monoclinic InNi3Sn3 in Cm / r²SCAN / N(E) within ~0.2 eV of EF 0.443 states/eV per atom
hexagonal Nb3Ni2 in P6_3/mmc, shear strain of +2.25% between the [11-20] and [0001] directions / r²SCAN / N(E) within ~0.2 eV of EF 1.111 states/eV per atom / strain energy 1.919 meV per atom / shear stress component 1.629 GPa
CdSbP in R3m / TASK / N(E) within ~0.2 eV of EF 0.322 states/eV per atom / average Fermi velocity 9.047 10⁵ m/s
tetragonal V4Mn5 in I4/mmm / GAM / N(E) within ~0.2 eV of EF 1.030 states/eV per atom
Rh in Fm-3m / r²SCAN-L / N(E) within ~0.2 eV of EF 1.340 states/eV per atom / average Fermi velocity 6.006 10⁵ m/s
rhombohedral Pt3Cu2 in R-3m / TM (remark: doubtful: the cell isn't fully relaxed) / N(E) within ~0.2 eV of EF 0.857 states/eV per atom
rhombohedral LuFe2O4 in R-3m / rev-vdW-DF2 / N(E) within ~0.2 eV of EF 0.522 states/eV per atom / spin polarization near EF -90.29 % / maximum site-projected spin moment 3.806 μ_B
cubic TaPt3 in Pm-3m, -2% (110) biaxial strain / optB88-vdW / N(E) within ~0.2 eV of EF 1.136 states/eV per atom / average Fermi velocity 2.579 10⁵ m/s
tetragonal PbHg4S5 in I4/mmm, constrained to the PbCd4S5 lattice / N12 / N(E) within ~0.2 eV of EF 0.257 states/eV per atom
CoPdSi4 in R-3m / HSE06 / N(E) within ~0.2 eV of EF 0.139 states/eV per atom
trigonal VGaGe in P3_112, constrained to the VSiGe lattice / MS1 / N(E) within ~0.2 eV of EF 0.521 states/eV per atom
cubic PdCd in Pm-3m / rSCAN / N(E) within ~0.2 eV of EF 0.382 states/eV per atom
hexagonal Y3Mn2In3 in P-62m / PBEsol / N(E) within ~0.2 eV of EF 1.106 states/eV per atom / spin polarization near EF -31.54 % / maximum site-projected spin moment 3.249 μ_B
tetragonal Ag3Cu4 in I4/mmm, -3% (001) biaxial strain / PBEsol / N(E) within ~0.2 eV of EF 0.289 states/eV per atom / strain energy 3.243 meV per atom / ⟨σ∥⟩ (tension positive) -1.758 GPa
tetragonal Rh4Zn3Sn in I4/mmm / r²SCAN / N(E) within ~0.2 eV of EF 0.300 states/eV per atom
D022 niobium trialuminide / rSCAN / N(E) within ~0.2 eV of EF 0.154 states/eV per atom / average Fermi velocity 2.999 10⁵ m/s
rhombohedral PtP in R-3m, -4.5% (0001) biaxial strain / LDA / N(E) within ~0.2 eV of EF 0.443 states/eV per atom / average Fermi velocity 7.012 10⁵ m/s
monoclinic TaTiSi3C5 in Cm, ε_[001] = +2%, uniaxial / r²SCAN / N(E) within ~0.2 eV of EF 0.156 states/eV per atom / strain energy 5.149 meV per atom / longitudinal stress in uniaxial tension (+) or compression (−) 7.224 GPa
monoclinic V3Te4 in C2/m, shear strain of +4.5% between the [100] and [010] directions / vdW-DF2 / N(E) within ~0.2 eV of EF 0.662 states/eV per atom / spin polarization near EF 27.70 % / maximum site-projected spin moment 2.161 μ_B
hexagonal HfPdNiAl in P6_3mc / LDA (VWN) / N(E) within ~0.2 eV of EF 0.599 states/eV per atom
orthorhombic MoFe2B4 in Immm, +2% biaxial strain in (001), no Poisson relaxation / r²SCAN / N(E) within ~0.2 eV of EF 0.464 states/eV per atom / spin polarization near EF -19.14 % / maximum site-projected spin moment 1.651 μ_B / strain energy 12.32 meV per atom / ⟨σ∥⟩ (tension positive) 11.89 GPa
monoclinic RhAg3Cu4 in P2/m / r²SCAN / N(E) within ~0.2 eV of EF 0.447 states/eV per atom
orthorhombic Ti5Si in Cmmm, at 5 GPa / LDA / N(E) within ~0.2 eV of EF 1.216 states/eV per atom
tetragonal PbNiBiF in P4/nmm / HSE06 / N(E) within ~0.2 eV of EF 0.378 states/eV per atom
tetragonal LaAgAuGa2 in P4/nmm / HSEsol / N(E) within ~0.2 eV of EF 0.464 states/eV per atom
orthorhombic Pt5ZnAl2 in Cmmm, constrained to the Ni5ZnAl2 lattice / HSE06 / N(E) within ~0.2 eV of EF 0.089 states/eV per atom
tetragonal ScInB2N4 in P4/mmm / SCAN+rVV10 / N(E) within ~0.2 eV of EF 0.184 states/eV per atom
orthorhombic NbPd2 in Immm, +3% strain along the [100] axis, no transverse cell relaxation / MGGAC / N(E) within ~0.2 eV of EF 0.607 states/eV per atom / average Fermi velocity 5.237 10⁵ m/s
tetragonal scandium disilicide (ScSi2) in I4/mmm / r²SCAN / N(E) within ~0.2 eV of EF 0.920 states/eV per atom / average Fermi velocity 4.384 10⁵ m/s / structural energy difference relative to the Cmcm form 270.7 meV per atom
α-molybdenum diboride in P6/mmm / PBEsol / N(E) within ~0.2 eV of EF 0.482 states/eV per atom / average Fermi velocity 6.568 10⁵ m/s
orthorhombic tantalum diselenide (TaSe2) in Fmm2, -2% (010) biaxial strain / optB88-vdW / N(E) within ~0.2 eV of EF 0.836 states/eV per atom / average Fermi velocity 2.520 10⁵ m/s / strain energy 12.14 meV per atom / ⟨σ∥⟩ (tension positive) -4.320 GPa
MnTe2 in R-3m / SCAN+rVV10 / N(E) within ~0.2 eV of EF 0.389 states/eV per atom / spin polarization near EF 68.11 % / maximum site-projected spin moment 3.732 μ_B; vs measured: MnTe2 (cubic, Pa-3): ordered moment 5 μB (for Mn, 4.2 K)